Calculated properties

1. LaZn in Pm-3m, on the lattice of YZn: GGA-PBE bulk modulus B0 82 GPa